DFT results

We ran DFT-PBEsol on VNO [P21/c, no. 14] and found that its bulk modulus K is 256 GPa.